{"formula": "Ba3GeTe4", "sg": "P4/mmm", "xc": "HSE", "calculated VBM–CBM gap [eV]": 1.6}
{"formula": "CuNi2In", "sg": "I-4m2", "xc": "rMS-RPBEl", "D(E) averaged from about 0.2 eV below to about 0.2 eV above EF [states/eV per atom]": 0.588, "mean Fermi velocity ⟨vF⟩ [10⁵ m/s]": 4.823}
{"formula": "Lu4FeZn3", "sg": "P4/mmm", "xc": "PBEsol+DMFT", "calculated VBM–CBM gap [eV]": 0.0}
{"formula": "LiIrSe2", "sg": "P-3m1", "case": "at 4 GPa", "xc": "r2SCANh", "calculated VBM–CBM gap [eV]": 1.5}
{"formula": "α-oxygen (O)", "case": "at 3 GPa", "xc": "rVV10", "remark": "doubtful", "hole eff. mass (directional harmonic avg.) [mₑ]": 3.311}
{"formula": "Cs3FeS4", "sg": "I4/mmm", "xc": "GGA-PBEsol", "remark": "not the ground state", "mean atomic volume [Å3/atom]": 34}
{"formula": "Mn5Pt4Au", "sg": "P4/mmm", "xc": "GGA-PBEsol", "remark": "not the ground state", "mean atomic volume [Å3/atom]": 15}
{"formula": "LaPtGe2", "sg": "Cmcm", "xc": "SevenNet-0 (machine-learned potential)", "ΔEf [eV per atom]": -1.0}
{"formula": "Cs2ReF6 (cesium hexafluororhenate(IV))", "sg": "P-3m1", "xc": "GGA-PBEsol", "incompressibility [GPa]": 24}
{"formula": "CsCl-type BaO", "sg": "Pm-3m", "measured": "BaO (NaCl type, Fm-3m): smallest direct gap = 3.98 eV (single crystal, 2 K, direct gap at X point)", "xc": "revTPSS", "calculated minimum direct band gap [eV]": 1.851}
{"formula": "Mo3Mg", "sg": "Pm-3n", "xc": "HSE", "ΔEf [eV per atom]": 0.3}
{"formula": "SrZnIn", "sg": "C2/m", "xc": "PET-OMAD-S (machine-learned potential)", "incompressibility [GPa]": 39}
{"formula": "Mn2Fe5Pt", "sg": "P4mm", "xc": "vdW-DF2", "net magnetization [μB/atom]": 1.9}
{"formula": "Mn2Zr2CSi2", "sg": "I4/mmm", "xc": "GGA-PBEsol", "calculated density [g/cm^3]": 6.284, "average nearest-neighbor distance [Å]": 2.175, "lattice constant a [Å]": 3.765, "unit-cell edge length c [Å]": 13.44, "average distance from the Si site to its 9 nearest neighbors [Å]": 2.635}
{"formula": "Ge3SnSeTe3", "sg": "R3m", "xc": "HSE", "conduction-band effective mass [mₑ]": 0.21}
{"formula": "CrB-type niobium monoboride", "sg": "Cmcm", "case": "biaxially strained by +2.25% in the (001) plane", "xc": "AM05", "D(E) averaged from about 0.2 eV below to about 0.2 eV above EF [states/eV per atom]": 0.268, "mean Fermi velocity ⟨vF⟩ [10⁵ m/s]": 5.570}
{"formula": "Hf2GeAs3", "sg": "P-4m2", "xc": "GGA-PBEsol", "incompressibility [GPa]": 124}
{"formula": "Hg3Be5S7Se", "sg": "P3m1", "case": "biaxially strained by +1.6% in the (10-10) plane", "xc": "CAM-B3LYP", "calculated VBM–CBM gap [eV]": 3.9}
{"formula": "Cr3Au5", "sg": "Cmmm", "xc": "vdW-DF2", "remark": "not the ground state; doubtful: it includes the strain energy of another functional's geometry", "ΔEf [eV per atom]": 0.3}
{"formula": "PSe2", "sg": "R-3m", "xc": "PET-OMAD-S (machine-learned potential)", "remark": "doubtful: it includes the strain energy of another functional's geometry", "ΔEf [eV per atom]": -0.1}
{"formula": "Ag4Ni5", "sg": "I4/mmm", "xc": "r²SCAN", "mean atomic volume [Å3/atom]": 14}
{"formula": "U3O8", "sg": "Cmcm", "xc": "HSE12s", "largest local spin magnetic moment μ_spin [μB]": 0.876}
{"formula": "Mn4Pt4Ni", "sg": "I4/mmm", "xc": "r²SCAN", "remark": "not the ground state; doubtful: it includes the strain energy of another functional's geometry", "ΔEf [eV per atom]": -0.4}
{"formula": "Be3Cd3SeTe5", "sg": "P3m1", "case": "on the lattice of Be3Zn3SeTe5", "xc": "r²SCAN", "hole eff. mass (directional harmonic avg.) [mₑ]": 0.421}
{"formula": "Co2Ga2Se5", "sg": "P-3m1", "case": "at 4.5 GPa", "xc": "HSE06+SOC", "largest local spin magnetic moment μ_spin [μB]": 1.343, "largest single-atom μ_orb (magnitude) [μB]": 0.130}
{"formula": "GaBr2 (gallium dibromide)", "sg": "C2/m", "case": "at 3 GPa", "xc": "LAK", "conduction-band effective mass [mₑ]": 0.37}
{"formula": "Fe3Au5CoNi", "sg": "Pm", "xc": "EAM (force field)", "Hill shear modulus [GPa]": 44.15, "Hill Young's modulus EH [GPa]": 121.2, "Hill-averaged Poisson ratio": 0.372, "isotropic aggregate VP [km s⁻¹]": 3.814, "speed of sound (shear waves, polycrystal) [km s⁻¹]": 1.719, "Debye temperature ΘD from the average sound velocity [K]": 238.8}
{"formula": "YPtAlGe", "sg": "Cmcm", "case": "biaxially strained by -3% in the (001) plane", "xc": "BEEF-vdW", "mean atomic volume [Å3/atom]": 19}
{"formula": "MnGaGe", "sg": "P4/nmm", "case": "biaxially strained by +3.6% in the (001) plane", "xc": "rSCAN", "remark": "doubtful", "mean atomic volume [Å3/atom]": 16}
{"formula": "Sc6O", "sg": "P-31m", "case": "biaxially strained by -2.4% in the (0001) plane", "xc": "r²SCAN", "strain component in the direction normal to (0001) [%]": 1.296}
{"formula": "CaCoGe", "sg": "P4/nmm", "xc": "mBEEF", "remark": "doubtful: it relaxed to a cell whose proportions differ from the given one's by over 8%", "D(E) averaged from about 0.2 eV below to about 0.2 eV above EF [states/eV per atom]": 0.520}
{"formula": "MgSc2Fe", "sg": "P4/mmm", "case": "-1% biaxial strain in the (001) plane", "xc": "AM05", "remark": "doubtful", "mean Fermi velocity ⟨vF⟩ [10⁵ m/s]": 3.400}